DFT results

compound	symmetry	system	functional	remark	result	expt.
Ga₆P₄SbAs	C222	-	PET-OMAD-S (machine-learned potential)	without LO-TO splitting	highest-frequency Γ mode without LO–TO splitting 350 cm⁻¹	-
C₈H₃₂N₄O₁₆P₄	I4̄	under an applied pressure of 1 GPa	HSE06+D3(BJ)	-	electron band mass 1.03 m_0	-
CdWN₂	P6₃/mmc	lattice fixed to that of ZnWN₂	r²SCAN	-	nearest-neighbor distance averaged over all atoms 2.111 Å; mean bond length between the Cd site and its 6 nearest neighbours 2.236 Å	-
Sr₃Ga	P4/mmm	-	GGA-PBEsol	-	elastic stiffness c33 26.21 GPa; elastic stiffness c44 13.03 GPa; Poisson's ratio (Hill) 0.234; longitudinal acoustic velocity (polycrystalline average) 3.163 km s⁻¹; transverse sound velocity v_t of the polycrystalline aggregate 1.864 km s⁻¹; Debye temperature derived from elastic moduli 180.8 K	-
RhCu₄Al₅	C2/m	+3% biaxial strain parallel to (010)	r²SCAN	-	atomic volume 14.5 A^3/atom	-
TiV₂Ta₃Ge₃	Amm2	+4.5% [001]/[100] shear strain	GGA-PBEsol	-	net magnetization 0.24 μB/atom	-
Ti2Co3NiSi4	C222	-	HSE06	-	calculated energy gap 0.00 eV	-
VCo4Al3	P4/mmm	-	HSE06	-	density of electronic states g(E) within roughly 0.2 eV on either side of the Fermi level 0.241 states/eV per atom; near-E_F spin polarization 55.28 %; highest spin magnetic moment among all atomic sites 1.518 μB	-
GaAlPAs	P3m1	-1.5% biaxial strain parallel to (0001)	QSGW	-	calculated energy gap 2.07 eV	-
Ag₂FeCuP₂O₈	P4̄	-1.5% [001] uniaxial strain	optPBE-vdW	-	highest spin magnetic moment among all atomic sites 3.668 μB	-
CH₄N₂O	P2₁2₁2	under an applied pressure of 2 GPa	r2SCAN+D3(BJ)	-	atomic volume 7.3 A^3/atom	-
Al₂GeSe	I4̄2d	-2.4% biaxial strain parallel to (001)	HSE06	-	strain component in the direction normal to (001) 2.132 %	-
Ba₃Be₃As₂PH₃	R3	+2.4% biaxial strain parallel to (101̄0)	LC-ωPBE	-	calculated energy gap 6.31 eV	-
GeSi₃C₃Sn	P3m1	-1% [0001] uniaxial strain	r²SCAN	-	a-axis length 3.386 Å; c-axis length 22.54 Å; density 4.625 g/cm^3; nearest-neighbor distance averaged over all atoms 1.986 Å; minimum first-shell coordination distance d_min of Sn 2.113 Å; maximum distance from Sn to its first-shell neighbors 2.203 Å	-
Ti8AsP3Sb4	I4/mmm	-	GGA-PBEsol	without LO-TO splitting	highest-frequency Γ mode without LO–TO splitting 450 cm⁻¹	-
CdBiP	C2	-	HSE06	doubtful: it includes the strain energy of another functional's geometry	heat of formation 0.02 eV atom⁻¹	-
KNaZnCdBiSb	P3m1	-	r2SCAN+D3(BJ)	doubtful: it includes the strain energy of another functional's geometry	heat of formation -0.37 eV atom⁻¹	-
PbRhO3	P63/mmc	on the lattice of BaRhO3	r²SCAN	-	calculated energy gap 0.00 eV	-
PtPd2Zn6	C2/m	-2.25% biaxial strain in the (001) plane, other dimensions held	BEEF-vdW	-	density of electronic states g(E) within roughly 0.2 eV on either side of the Fermi level 0.252 states/eV per atom	-
Nb₂Co₃Mo	R3̄m	-	HSE06	-	lowest zone-centre optic mode frequency (negative when imaginary) 82.14 cm⁻¹	-
tantalum(IV) selenide	R3̄m	-0.8% biaxial strain parallel to (0001)	optB88-vdW	-	density of electronic states g(E) within roughly 0.2 eV on either side of the Fermi level 0.549 states/eV per atom; ⟨v_F⟩ 4.917 10⁵ m/s	-
manganese aluminum	Pm3̄m	-	r2SCAN-L	-	density of electronic states g(E) within roughly 0.2 eV on either side of the Fermi level 0.997 states/eV per atom; ⟨v_F⟩ 2.699 10⁵ m/s; near-E_F spin polarization -78.35 %; highest spin magnetic moment among all atomic sites 1.992 μB	MnAl (τ, P4/mmm): ordered moment = 1.94 μB (for Mn)
Sc3TiSn2N2	P3m1	+0.8% biaxial strain in the (0001) plane	r²SCAN	-	atomic volume 16.4 A^3/atom	-
PdCo₆Sn₄	P3m1	-	GGA-PBEsol	-	heat of formation 0.01 eV atom⁻¹	-